First-principles data

Compound; Functional; d_reactant(Mo-Br), leaving ligand [Å]; Σ(Wiberg-Mayer bond orders) to the leaving ligand; Reciprocal of the compliance constant of the bond that breaks [N/m]; Bader fragment charge of the leaving ligand before dissociation [e]; Electronic dissociation energy with fragments kept at their geometries in the reactant [kJ mol⁻¹]
the gas-phase reaction MoBr2 → MoBr + Br; PBE0-D3(BJ); 2.406; 0.97; 206; -0.53; 334